Computed values

| Crystal | Symmetry | System | Theory | Remark | Result |
|---|---|---|---|---|---|
| MoTaV<sub>2</sub>S<sub>8</sub> | No. 25 | As<sub>S</sub> (site 4 of 4), sublattice concentration 1/16 | HSE06+D3(BJ) | - | N(E) within ~0.4 eV of E<sub>F</sub> 0.144 states/eV per atom; spin polarization ratio near the Fermi energy 36.98 %; total spin moment per cell 2.998 Bohr magnetons; highest spin magnetic moment among all atomic sites 1.261 Bohr magnetons |
| B2 CoGa | Pm-3m | - | MS-PBEl | doubtful: a missing or small moment may come from starting with too little spin, or none | N(E) within ~0.4 eV of E<sub>F</sub> 0.580 states/eV per atom |
| Au<sub>3</sub>Sb<sub>2</sub> | No. 72 | Ga<sub>Sb</sub>, sublattice concentration 1/12 | r²SCAN | - | N(E) within ~0.4 eV of E<sub>F</sub> 0.379 states/eV per atom |
| Co<sub>2</sub>SrPAs | No. 107 | - | LDA | - | N(E) within ~0.4 eV of E<sub>F</sub> 0.790 states/eV per atom; spin polarization ratio near the Fermi energy 6.15 %; highest spin magnetic moment among all atomic sites 0.182 Bohr magnetons |